Calculated properties

We ran RPBE on Zn/Ir(111) (single adatom) (remark: the same calculation in r2SCAN+rVV10 missed its lab check on metal adatoms) and found that its adsorption energy from the free atom (negative if bound) is -1.177 eV.

When a single zinc adatom supported on monolayer ZrS2 in the 1T phase is calculated with rev-vdW-DF2 (remark: the same calculation in r2SCAN+rVV10 missed its lab check on metal adatoms), the adsorption energy from the free atom (negative if bound) is -0.200 eV.

We ran PBEsol on one Mn atom adsorbed on the Rh(111) slab with an applied equibiaxial tensile strain of 3% (remark: the same calculation in r2SCAN+rVV10 missed its lab check on metal adatoms) and found that its adsorption energy from the free atom (negative if bound) is -4.080 eV.

When a single Pt adatom on Cu(100) under 3% of biaxial compression is calculated with RPBE (remark: the same calculation in r2SCAN+rVV10 missed its lab check on metal adatoms), the adsorption energy from the free atom (negative if bound) is -4.367 eV.